AuAlSe2 (P63/mmc); DFT-PBE; electron effective mass 0.14 electron masses
GeTiO3 (Pm-3m); RPBE (remark: doubtful); electron effective mass 0.28 electron masses
MgZn3Sn2Si2N8 (#5), uniaxial strain ε = +2.4% along [100]; DFT-PBE; electron effective mass 0.19 electron masses
In3GaSe3S (#156), +1.5% biaxial (0001) strain at constant perpendicular cell length; PBE+D3(BJ) (remark: doubtful: the gap is so narrow that the bands may be inverted); electron effective mass 0.07 electron masses
indium aluminum antimonide InAl3Sb4 (#38), uniaxial strain ε = +1% along [001]; DFT-PBE; electron effective mass 0.05 electron masses
KCrAs2O7 (C2); DFT-PBEsol; electron effective mass 0.71 electron masses
hafnium zirconium oxide Hf2Zr3O10 (#139); DFT-PBE; electron effective mass 0.90 electron masses
tantalum niobium vanadium oxide TaNbV2O10 (#6), shear strain of +3.38% between the [010] and [100] directions; DFT-PBE (remark: doubtful); electron effective mass 1.78 electron masses
HfSnSi2O8 (#6), (001) in-plane biaxial strain of +3%; DFT-PBEsol; electron effective mass 0.39 electron masses
Zn2SSe (P3m1), +0.75% biaxial strain in the (0001) plane; PBEsol+D3; electron effective mass 0.14 electron masses
zirconium orthogermanate (ZrGeO4) (#65); DFT-PBEsol; electron effective mass 0.37 electron masses
Ge3Si3N8 (#5); DFT-PBE; electron effective mass 0.34 electron masses
lutetium vanadium sulfide LuVS4 (#141), under uniaxial strain of -3% in the [110] direction, other dimensions fixed; RPBE; electron effective mass 0.52 electron masses
barium zirconium titanium oxide Ba2ZrTiO6 (#225), uniaxial strain ε = -1.5% along [111]; DFT-r2SCAN (remark: doubtful: the result may have an error that comes from the set-up or the analysis); electron effective mass 0.65 electron masses
YScGa4Al2N8 (#119); DFT-PBE; electron effective mass 0.23 electron masses
magnesium zinc oxide MgZn3O4 (#8); DFT-PBE; electron effective mass 0.20 electron masses